| Crystal | Space group | Functional | Direct absorption onset at α = 1 μm⁻¹ [eV] | Calculated optical absorption onset relative to E$_{g}$ [eV] | Direct absorption onset at α = 10 μm⁻¹ [eV] | Coefficient of direct absorption for 589 nm light [per μm] | Ideal solar cell efficiency η (thickness L = 0.5 μm, direct absorption) [%] |
|---|---|---|---|---|---|---|---|
| Fr2AmF6 | P-3m1 | r²SCAN shifted to the HSE06 gap | 5.75 | 2.31 | 5.86 | 0.00 | 0.2 |
| monoclinic CdCoCl$_{4}$ | C2/m, monoclinic | r²SCAN+U+rVV10 shifted to the HSE06 gap | 4.54 | 0.17 | 5.28 | 0.00 | 0.0 |